Zr3Si3N8 (R3) | HSE06@PBE | calculated width of the largest electronic gap close to E_F: 3.823 eV | calculated energy gap between occupied and unoccupied states: 3.823 eV
TiTa2NbCo8 (P3m1) | PBEsol | DOS near E_F (about ±0.4 eV): 1.409 states/eV per atom | degree of spin polarisation around E_F: -6.62 % | maximum site-projected spin moment: 0.500 μB
Ru2ZnSi (P4/mmm), iron-on-ruthenium substitution, 25% Fe doping | PBEsol | lattice constant a: 2.887 Å | c: 5.960 Å | volume change per atom: -2.388 %
HfSnO4 (010) surface (Cmmm), 10.3 Å thick film | PBE | VBM depth below vacuum: 6.97 eV
Ti2SiGe, (010)-oriented slab, ~7 Å thick, indexed on the ordered crystal's axes | PBEsol | DOS near E_F (about ±0.2 eV): 0.742 states/eV per atom
CuAuSn (001) surface (I4/mmm), 12.8 Å thick film | r2SCAN | work function φ: 4.62 eV
Sr3Ca3Hg4 (Amm2) | WC | DOS near E_F (about ±0.4 eV): 0.837 states/eV per atom
MoW2S6 (Cm), sheet, 2 layers | r²SCAN+D3(BJ) | orientationally averaged effective hole mass (harmonic average): 1.145 m_0
HfZrS2TeSe, sheet | PET-MAD-S 1.6 (machine-learned potential) | E_f: -1.54 eV per atom
cassiterite (SnO2), (001) facet, 9.7 Å thick film | PBE | surface energy: 1.76 J m⁻²
Li2SiGeO5 (Cc) | LDA | ΔH_mix relative to Li2Si2O5 (Ccc2) and Li2Ge2O5 (Ccc2): 4.078 meV atom⁻¹
PtNi2 (I4/mmm) | PBEsol | E_f: -0.03 eV per atom
KNa2BN2 (I4/mmm), Cu substituting for Na, 1 in 10 | PBEsol | substitutional energy: 1.16 eV
L12 NiPt3 (Pm-3m) | PBE | net magnetic moment μ: 0.29 μB per atom
Zr3Se2S4 (P-1), sheet, 1 layer | r²SCAN+D3(BJ) | ⟨d_NN⟩: 2.592 Å | separation of the outermost nuclei along the surface normal: 3.220 Å | lattice constant a: 6.436 Å | lattice parameter b: 11.14 Å
bcc In | RPBE (remark: doubtful: the k-mesh, or the interpolation on it, may be too coarse) | DOS near E_F (about ±0.4 eV): 0.559 states/eV per atom